Q: What does HSE06 on r²SCAN+rVV10 geometries give for Sc-doped tetragonal (P42/nmc) Hf0.5Zr0.5O2 with Sc on 6.25% of cation sites and compensating vacancies on 1.56% of O sites (Hf15Zr15Sc2O63 SQS supercell, one configuration, matched to the polar phase's (001) plane at -1% biaxial strain, own lowest-energy orientation) (remark: not checked against measurements)?
A: The highest filled level relative to the polar Pca21 film's (aligned at the anions) is -0.11 eV and the lowest empty level relative to the polar Pca21 film's (aligned at the anions) is 0.49 eV.